| Compound | System | Functional | Remark | Core-electron binding energy shift ΔCEBE of In 3d from the In mean in the defect-free film [eV] |
|---|---|---|---|---|
| amorphous indium-gallium oxide (2:1 In:Ga) | In atom (neighbours O at 2.06, 2.17, 2.18, 2.23, 2.25 and 2.30 Å; nearest metal In at 3.26 Å), defect-free, quenched sample 3 | r2SCAN ΔSCF | not checked against measurements; a learned potential made the glass | -0.25 |
| amorphous indium-gallium oxide (3:1 In:Ga) | In atom (with a share of the trapped electrons; neighbours O at 2.08, 2.08 and 2.31 Å; nearest metal In at 2.66 Å; 3.72 Å from the defect) at interstitial H (charge -1; as a hydroxyl; nearest metals In at 2.5 Å, In at 2.5 Å, In at 2.8 Å, In at 3.0 Å and In at 3.3 Å) | HSE06 ΔSCF on r2SCAN geometries | not checked against measurements; a learned potential made the glass; it may ionize in a larger cell; metals trap two of the electrons, and in HSE06 such forms are almost never as stable as charge +1; includes a lasting rearrangement of the glass; without the cell's charged background, about 0.2 eV higher per unit of positive charge | -0.32 |
| amorphous indium-gallium oxide (1:1 In:Ga) | In atom (neighbours O at 2.07, 2.07, 2.10 and 2.19 Å; H at 1.90 Å; nearest metal Ga at 3.29 Å; 1.9 Å from the defect) at an O vacancy holding two H (charge 0; as two H on metals; the missing O was bonded to 3 In and 1 Ga; nearest metals In at 1.9 Å, In at 2.1 Å, Ga at 2.4 Å, In at 2.5 Å and In at 3.9 Å) | HSE06 ΔSCF on r2SCAN geometries | not checked against measurements; a learned potential made the glass | 0.10 |